First-principles data

We ran HSE06 on K₂NaLiZn₂O₄ (space group Cm, No. 8) and found that its calculated VBM–CBM gap is 3.3 eV.
When BiSbGeO₅ (space group Cm, No. 8) (uniaxial [001] strain of +2.4%) is calculated with PBEsol, the static dielectric constant ε_0 is 38.
We ran optB86b-vdW on LaAl₃ (space group R3̄m, No. 166) and found that its calculated VBM–CBM gap is 0.0 eV.
We ran EAM (force field) on Ni₅Ag (space group P4/mmm, No. 123) (remark: without LO-TO splitting) and found that its top zone-centre optical mode is 294 cm⁻¹.